Calculated properties

NbBaP2O8 (space group P-3m1, no. 164), Si-for-P substitution, 25% Si | r2SCAN+rVV10 | electronic DOS in a window of about ±0.4 eV centered on the Fermi energy: 0.293 states/eV per atom
Al2CoTi (space group P4/mmm, no. 123), neutral Co-on-Ti antisite defect, 32-atom cell | DFT-PBEsol | electronic DOS in a window of about ±0.4 eV centered on the Fermi energy: 0.750 states/eV per atom | spin polarization around the Fermi energy: -1.39 % | total spin moment m_s of the cell: 1.569 μB | max. atomic spin moment m_s: 1.118 μB
Pd9Zr2Ca (space group P4/mmm, no. 123), neutral Pd vacancy (site 3 of 4), 24-atom cell | r2SCAN+SOC | electronic DOS in a window of about ±0.4 eV centered on the Fermi energy: 0.306 states/eV per atom
Rh5Ni2 (space group I4/mmm), neutral Rh vacancy (site 2 of 3), 35-atom cell | r2SCAN+rVV10 | electronic DOS in a window of about ±0.4 eV centered on the Fermi energy: 1.310 states/eV per atom | spin polarization around the Fermi energy: -16.34 % | total spin moment m_s of the cell: 13.03 μB | max. atomic spin moment m_s: 0.932 μB
ZnAu2Ni (space group P4/mmm, no. 123), neutral Zn vacancy, 32-atom cell | DFT-PBEsol (remark: doubtful) | electronic DOS in a window of about ±0.4 eV centered on the Fermi energy: 0.507 states/eV per atom
h-W2N3 | r2SCAN+D3(BJ) | electronic DOS in a window of about ±0.4 eV centered on the Fermi energy: 0.351 states/eV per atom
In6P2As3Sb (space group P2/m, no. 10), neutral Sb-on-P antisite defect, 24-atom cell | WC | electronic DOS in a window of about ±0.4 eV centered on the Fermi energy: 0.462 states/eV per atom
In2Zr (space group I4_1/amd, no. 141) | DFT (LDA) | electronic DOS in a window of about ±0.4 eV centered on the Fermi energy: 0.415 states/eV per atom
AlTi3C2 MAX phase | DFT-HSE06 | electronic DOS in a window of about ±0.4 eV centered on the Fermi energy: 0.231 states/eV per atom
Sc8As3Te4S (space group R-3m), neutral Sc vacancy (next to 3 As and 3 Te), 32-atom cell | DFT-PBEsol | electronic DOS in a window of about ±0.4 eV centered on the Fermi energy: 0.405 states/eV per atom
C15 Cr2Nb (space group Fd-3m, no. 227) | vdW-DF-cx | electronic DOS in a window of about ±0.4 eV centered on the Fermi energy: 1.158 states/eV per atom
L12 GaFe3, Hg-for-Ga substitution, 25% Hg | DFT-HSE06 (remark: doubtful: the run may have ended in a false, metastable or unconverged electronic or spin state) | electronic DOS in a window of about ±0.4 eV centered on the Fermi energy: 0.545 states/eV per atom | spin polarization around the Fermi energy: -61.93 %
AlMg3Sr4 (space group P4/mmm, no. 123) | BEEF-vdW | electronic DOS in a window of about ±0.4 eV centered on the Fermi energy: 0.792 states/eV per atom
RuNi2CaO6 (space group R3, no. 146), Os-for-Ru substitution, 1 in 4 | DFT-PBEsol (remark: doubtful) | electronic DOS in a window of about ±0.4 eV centered on the Fermi energy: 0.574 states/eV per atom | spin polarization around the Fermi energy: 11.91 % | total spin moment m_s of the cell: 8.024 μB | max. atomic spin moment m_s: 1.180 μB
SnPtS2Te2 (space group P3m1) | vdW-DF | electronic DOS in a window of about ±0.4 eV centered on the Fermi energy: 0.284 states/eV per atom
LaYSc6 (space group P-6m2), Zr substituting for Sc (site 2 of 2), 16.7% Zr | DFT-HSE06 | electronic DOS in a window of about ±0.4 eV centered on the Fermi energy: 1.230 states/eV per atom
SnGe4Si (space group P1, no. 1), neutral Sn vacancy (next to 4 Ge), 24-atom cell | MGGAC | electronic DOS in a window of about ±0.4 eV centered on the Fermi energy: 0.123 states/eV per atom
Cu5AgPd2 (space group I4/mmm, no. 139), neutral Ag vacancy, 32-atom cell | DFT (LDA) | electronic DOS in a window of about ±0.4 eV centered on the Fermi energy: 0.378 states/eV per atom
Cu4Ag5 (space group I4/mmm, no. 139), Ni-for-Cu substitution (8-fold site), 12.5% Ni | DFT-HSE06 | electronic DOS in a window of about ±0.4 eV centered on the Fermi energy: 0.261 states/eV per atom
Sc5Ge3 (space group P6_3/mcm, no. 193), Al-for-Ge substitution, 1 in 12 | r2SCAN+D3(BJ) | electronic DOS in a window of about ±0.4 eV centered on the Fermi energy: 0.580 states/eV per atom
Ag6BaP2 (space group P4/mmm, no. 123) | BLYP | electronic DOS in a window of about ±0.4 eV centered on the Fermi energy: 0.249 states/eV per atom
NiCo8Fe (space group Pm, no. 6), Al-for-Fe substitution, 1 in 4 | DFT-PBEsol | electronic DOS in a window of about ±0.4 eV centered on the Fermi energy: 1.087 states/eV per atom | spin polarization around the Fermi energy: -39.18 % | total spin moment m_s of the cell: 58.46 μB | max. atomic spin moment m_s: 2.300 μB
NbTa2N3 (space group Amm2, no. 38), neutral Ta-on-Nb antisite defect, 30-atom cell | DFT-r2SCAN | electronic DOS in a window of about ±0.4 eV centered on the Fermi energy: 0.059 states/eV per atom
Ca3Pt2In3 (space group P31m), Ir substituting for Pt, 1 in 6 | BLYP | electronic DOS in a window of about ±0.4 eV centered on the Fermi energy: 0.555 states/eV per atom